Computed values

The (100) surface plane of tetragonal BaWFeP₂ [I4̄m2] (3.8 Å film) was studied in DFT-PBEsol, where its net magnetization equals 0.41 μ_B/atom.

The (100) surface of YScAg4 [Cmmm] (5.1 Å film) was studied in r2SCAN+rVV10, where its work function φ equals 3.64 eV.

Within GW (G0W0@r2SCAN), the point defect Sb_Ge in melilite-type Sr₂MnGe₂OS₆ (1 in 8) (remark: not the ground state) is found to have a calculated HOMO-LUMO energy gap ΔEHL of 1.645 eV.

Within mBEEF, the point defect Sb_P (next to 1 Nb and 5 Ta) in monoclinic ordered Ta₀.₅Nb₀.₅P [Pc] (1 in 16) (remark: doubtful: it includes the strain energy of another functional's geometry) is found to have a substitution energy of 2.53 eV.

Within DFT (r2SCAN), the (010) surface plane of monoclinic CsPdBr₃ [C2/m] (10.7 Å film) is found to have a calculated band gap Eg of 1.67 eV.

A neutral Ni vacancy in Ca2MgNi2 [P4/mbm] (30-atom cell, from the pure elements) was studied in SCAN+rVV10 (remark: doubtful: it includes the strain energy of another functional's geometry), where its E_f equals 0.16 eV.

Within optB88-vdW, the point defect Sn_Pt in fluorite-type PtIn₂ (12.5% Sn) is found to have a DOS near EF (about ±0.4 eV) of 0.413 states/eV per atom.

The (100) surface plane of tetragonal Ti₃Ag [P4/nmm] (7.2 Å film) was studied in DFT-PBEsol (remark: doubtful: the cells may differ in a second way, such as a distortion that only some of them made, so their differences needn't come from the stated change), where its DOS near EF (about ±0.2 eV) equals 1.171 states/eV per atom.

Within DFT (LDA), monoclinic Ga₂Al₄N₅As [Cm] is found to have a DOS near EF (about ±0.4 eV) of 0.041 states/eV per atom.

rhombohedral AuAlS₂ [R3̄m] was studied in SCAN (remark: doubtful: it includes the strain energy of another functional's geometry), where its ΔHf equals -0.89 eV per atom.

Pb substituting for Sn in MgAg2SnSe4 [I-4] (1 in 4) was studied in LDA+SOC, where its substitution energy equals 0.85 eV.

The point defect P_S (site 2 of 4) in monoclinic Y₅S₇ [C2/m] (1 in 21) was studied in rev-vdW-DF2, where its DOS near EF (about ±0.4 eV) equals 0.133 states/eV per atom.